Computed values

| Formula | System | Functional | Remark | Rice-Wang change in the work of separation per antisite atom (negative if embrittling) (antisite atom left where the cleavage finds it) [eV] |
|---|---|---|---|---|
| copper substituting for aluminum at the metastable Σ5 (310)[001] symmetric tilt GB in θ-CuAl2 | one antisite atom per 0.91 nm² | PBEsol | not checked against measurements | 0.42 |